DFT results

At the PBEsol on HSE06 geometries level, carbon replacing nitrogen paired with carbon replacing boron in hexagonal BN (at the measured lattice, charge +1, spin 1/2, about C2v symmetry, nucleus: B with 3 N at 1.43 to 1.48 Å, 3.78 Å from the atom with the most spin, mean of 2 alike) shows an a_iso(¹¹B) of -2.76 MHz, a dipolar hyperfine coupling T of ¹¹B (A∥ = a_iso + 2T) of 0.46 MHz, a ¹¹B quadrupolar coupling constant CQ of 3.35 MHz and an atomic spin population (Voronoi partitioning) of 0.000 electrons.
According to DFT-HSE06, magnesium replacing gallium paired with boron replacing gallium in wurtzite GaN in P63mc, no. 186 (charge 0, spin 1/2, about C1 symmetry, nucleus: B with 3 N at 1.48 to 1.55 Å, part of the defect, 2.79 Å from the atom with the most spin) (remark: in a test radical the isotropic part was over 25% off the all-electron value) has an a_iso(¹¹B) of -0.68 MHz and a dipolar hyperfine coupling T of ¹¹B (A∥ = a_iso + 2T) of 0.67 MHz.